First-principles data

r2SCAN predicts that an O atom (bonded to 3 In and 1 Zn; 3.32 Å from the defect) at an O vacancy holding one H (charge +1; as H on metal; the missing O was bonded to 3 In and 1 Zn; nearest metals Zn at 1.7 Å, In at 2.2 Å, In at 2.5 Å, In at 2.6 Å and In at 3.4 Å) in a-InGaZnO (In:Ga:Zn = 3:1:2) (remark: not checked against measurements; a learned potential made the glass; includes a lasting rearrangement of the glass; without the cell's charged background, about 0.2 eV higher per unit of positive charge; with the core hole its sign may differ) has an initial-state O 1s binding-energy shift (relative to its element's mean in the defect-free film) of 0.20 eV and an initial-state O 1s binding-energy shift (relative to the same atom without the defect) of 0.17 eV.